Simulation summary

crystal; symmetry; case; method; remark; static εr; lab value
Ga2Al2PAs3; P-4m2; -; PBEsol; doubtful; 13.2; -
cubic BZO; -; -; PBEsol; doubtful; 58.3; static permittivity = 39
HfO2; P42/nmc; at 4 GPa; LDA; -; 42.5; HfO2 (phase not stated) at ambient pressure: static permittivity = 25 (298 K)
wurtzite aluminium antimonide; P6_3mc; -; PBEsol; doubtful; 13.0; AlSb (F-43m): static permittivity = 11.21 (300 K, from infrared measurement)
wurtzite magnesium telluride; -; +4.5% (10-10) biaxial strain, out-of-plane dimension fixed; PBEsol; -; 8.7; unstrained MgTe (β, wurtzite, P63mc): static permittivity = 6.1
lanthanum yttriate; P-3m1; (0001) biaxial strain, ε = +1.2%; LDA; -; 23.9; LaYO3 (Pnma): static permittivity = 29 (film, La2O3 and Y2O3 combined 1:1)
titania-II; Pbcn; (010) biaxial strain, ε = -1.5%; PBE; -; 61.7; unstrained TiO2 (rutile, P42/mnm): static permittivity = 173 (single crystal, along the principal crystal axis)
SrCa2F6; P-3m1; (0001) biaxial strain, ε = -1.2%; PBEsol; -; 7.8; -
Mo2Se3Te; P3m1; -0.75% biaxial strain in the (0001) plane; PBE+D3(BJ); doubtful; 16.4; -
ScInO3; R-3; (0001) biaxial strain, ε = -1%; PBEsol; -; 13.1; -
B2 caesium chloride; -; (001) biaxial strain, ε = +0.5%; PBE; -; 10.3; unstrained CsCl (Pm-3m): static permittivity = 7.2 (table mostly at 300 K)
defect chalcopyrite CdGa2Te4; I-4; -; PBE; doubtful; 13.2; -